## copper dialuminide [I4/mcm, no. 140], carbon interstitial migration, highest-lying saddle-point configuration for carbon migration in the [001] direction, with 5 Al and 2 Cu beside the migrating atom
r²SCAN results
ħω of C (softer of two modes perpendicular to the path, fixed host): 54 meV
higher vibrational energy ħω of C perpendicular to the migration path (host atoms fixed): 86 meV